{"formula": "the aqueous cleavage of the B-N bond of B(NH2)2-NHB(NH2)2 (a cluster model of boron nitride) by water", "case": "3 further explicit waters, in pure water, associative path", "xc": "ωB97M-V/C-PCM//B3LYP-D4", "remark": "this method missed its lab check; the change with temperature is unreliable", "log10 of the per-bond transition state theory rate in s⁻¹ at 80 °C in pure H2O": -4.5, "log10 of the per-bond transition state theory rate in s⁻¹ at 160 °C in pure H2O": -3.0}